DFT (LDA) predicts that VSn3O8 (Immm) has a largest spin moment on one atom of 0.933 μB.
MACE-MPA-0 (machine-learned potential) predicts that Pb6S5Se (P-3m1) has an energy of formation of -0.5 eV/atom.
AM05 gives TiMoN2 (P-3m1) (remark: doubtful: it includes the strain energy of another functional's geometry) an energy of formation of -1.1 eV/atom.
PBEsol+D3 gives a 2D sheet of ZnI2O6 (P3) (2-layer slab) (remark: doubtful) an ionization energy of 5.2 eV.
DFT-PBE predicts that the (11-20) surface of GaAl3O6 (R-3) (4.8 Å film) has an electron affinity of 4.0 eV.
DFT-PBEsol gives Al substituting for C in Si2CO6 (C2) (1 in 4) (remark: doubtful) a net spin moment of the cell of 0.926 μB.
PBE+D3(BJ) gives MoTe2 (P21/m) a density of states within about 0.4 eV of the Fermi level of 0.372 states/eV per atom.
revPBE+D3(BJ) predicts that neutral aluminum on the arsenic site (Al(As)) in AlAs (32-atom supercell, As-rich conditions) (remark: doubtful: it includes the strain energy of another functional's geometry) has a defect formation energy of 4.6 eV.
DFT (LDA) gives GeSi2C2Sn (P3m1) an energy of formation of 0.4 eV/atom.
DFT-PBEsol gives ordered MgS0.5Se0.5 (R-3m) a volume of 19 Å³/atom.
DFT-PBEsol predicts that the (100) facet of FeB-type ZrSi (6.9 Å thick layer) has a surface energy of 2.6 J/m2.
DFT-PBEsol predicts that MnSTe (Pca21) has a lattice constant a of 5.893 Å, a lattice constant b of 5.872 Å, a lattice constant c of 5.899 Å, a density of 6.983 g/cm³, a mean distance to the nearest neighbour of 2.384 Å and a shortest distance between two atoms of 2.293 Å.